Formula & Space group & System & Method & Remark & Result \\
\hline
tetragonal MoCa$_6$O$_8$ & I4/mmm, tetragonal & Cu at the Ca position, 1 in 12 & PBEsol+U & - & D(E) averaged from about 0.4 eV below to about 0.4 eV above E$_F$ 0.214 states/eV per atom; spin polarization near E$_F$ 99.94 %; cell spin magnetic moment 3 Bohr magnetons; largest on-site spin moment 1.674 Bohr magnetons \\
orthorhombic Ga$_3$NPSb & Imm2, orthorhombic & (100) surface, 7.3 Å film & PBEsol & - & D(E) averaged from about 0.2 eV below to about 0.2 eV above E$_F$ 0.138 states/eV per atom \\
rhombohedral YCaAsS & R3m, rhombohedral & - & HISS & - & mean atomic volume 24.2 Å³ per atom \\
rhombohedral ordered ZnSe$_{0.6}$Te$_{0.4}$ & R3m, rhombohedral & (11-20) surface, 8.2 Å film & HSEsol & - & calculated E$_{gap}$ 2.56 eV \\
trigonal NiMg$_2$O$_3$ & P-3m1, trigonal & - & HISS & - & net magnetization 0.33 μB/atom \\
monoclinic Nb$_9$Ta$_2$ & C2/m, monoclinic & neutral Nb vacancy defect (site 4 of 5), 33-atom cell, Nb-rich & r2SCAN & - & defect formation energy 3.00 eV \\
hexagonal Al$_3$RhIr$_2$Zr$_3$ & P-62m, hexagonal & - & r2SCAN & - & ΔH$_f$ -0.99 eV atom⁻¹ \\
Ta3Re3S11Cl & P1 & close pair & rMS-RPBEl & doubtful: the average over energy may be far from the value at the Fermi level itself, and can even change the other way & D(E) averaged from about 0.4 eV below to about 0.4 eV above E$_F$ 0.277 states/eV per atom \\